Q: What does r²SCAN with HSE06's shift give for amorphous Si₀.₇₉B₀.₂₁O₁.₉ (remark: a learned potential made the glass)?
A: The calculated optical gap E_opt from Tauc extrapolation is 8.29 eV and the refractive index at a wavelength of 633 nm is 1.465.

Q: What does r²SCAN with HSE06's shift give for amorphous Se₀.₈₇P₀.₁₃ (remark: a learned potential made the glass; this method failed a lab check: Tauc gap, between like materials)?
A: The calculated optical gap E_opt from Tauc extrapolation is 1.42 eV.

Q: What does r²SCAN with HSE06's shift give for amorphous aluminum silicon boron oxynitride (Al₀.₆Si₀.₂₆B₀.₁₄O₁.₀₈₇N₀.₃₆₂) (remark: a learned potential made the glass)?
A: The calculated optical gap E_opt from Tauc extrapolation is 5.25 eV and the refractive index at a wavelength of 633 nm is 1.737.

Task: estimate the r²SCAN with HSE06's shift result for amorphous silicon boron oxynitride (Si₀.₅₂B₀.₄₈O₀.₆₇N₀.₇₂₆) (remark: a learned potential made the glass).
Answer: calculated optical gap E_opt from Tauc extrapolation 4.98 eV and refractive index at a wavelength of 633 nm 1.721

Task: estimate the r²SCAN with HSE06's shift result for amorphous Si₀.₆₁B₀.₂₉Na₀.₁O₁.₇ (remark: a learned potential made the glass).
Answer: calculated optical gap E_opt from Tauc extrapolation 7.38 eV and refractive index at a wavelength of 633 nm 1.470

Task: estimate the r²SCAN with HSE06's shift result for amorphous Hf92Nb8 oxide (remark: a learned potential made the glass).
Answer: calculated optical gap E_opt from Tauc extrapolation 4.72 eV and refractive index at a wavelength of 633 nm 2.113

Q: What does r²SCAN with HSE06's shift give for amorphous Te₀.₄₉Ge₀.₃₅As₀.₁₆ (remark: a learned potential made the glass; this method failed a lab check: Tauc gap, between like materials)?
A: The calculated optical gap E_opt from Tauc extrapolation is 0.406 eV.

Q: What does r²SCAN with HSE06's shift give for amorphous La69Hf31 oxide (remark: a learned potential made the glass)?
A: The calculated optical gap E_opt from Tauc extrapolation is 5.23 eV and the refractive index at a wavelength of 633 nm is 2.074.

Q: What does r²SCAN with HSE06's shift give for amorphous Si38Ge28B21P13 oxide (remark: a learned potential made the glass)?
A: The calculated optical gap E_opt from Tauc extrapolation is 5.53 eV and the refractive index at a wavelength of 633 nm is 1.536.

Task: estimate the r²SCAN with HSE06's shift result for amorphous B₀.₅₃Si₀.₄₁P₀.₀₆O₁.₇₆ (remark: a learned potential made the glass).
Answer: calculated optical gap E_opt from Tauc extrapolation 8.23 eV and refractive index at a wavelength of 633 nm 1.468

Task: estimate the r²SCAN with HSE06's shift result for amorphous Si₀.₅₈Zr₀.₂₄Al₀.₁₈O₁.₉₁ (remark: a learned potential made the glass).
Answer: calculated optical gap E_opt from Tauc extrapolation 5.82 eV and refractive index at a wavelength of 633 nm 1.646

Q: What does r²SCAN with HSE06's shift give for amorphous Hf66Zr34 oxide (remark: a learned potential made the glass)?
A: The calculated optical gap E_opt from Tauc extrapolation is 5.22 eV and the refractive index at a wavelength of 633 nm is 2.128.

Task: estimate the r²SCAN with HSE06's shift result for amorphous Sn57Ga32Si11 oxide (remark: a learned potential made the glass).
Answer: calculated optical gap E_opt from Tauc extrapolation 2.65 eV and refractive index at a wavelength of 633 nm 1.969

Q: What does r²SCAN with HSE06's shift give for amorphous La35Ti35Nb30 oxide (remark: a learned potential made the glass)?
A: The calculated optical gap E_opt from Tauc extrapolation is 4.38 eV and the refractive index at a wavelength of 633 nm is 2.197.

Q: What does r²SCAN with HSE06's shift give for amorphous Al61Hf39 oxide (remark: a learned potential made the glass)?
A: The calculated optical gap E_opt from Tauc extrapolation is 5.79 eV and the refractive index at a wavelength of 633 nm is 1.871.

Task: estimate the r²SCAN with HSE06's shift result for amorphous Sn₀.₈Zr₀.₁₄Zn₀.₀₆O₁.₉₄ (remark: a learned potential made the glass).
Answer: calculated optical gap E_opt from Tauc extrapolation 2.75 eV and refractive index at a wavelength of 633 nm 2.078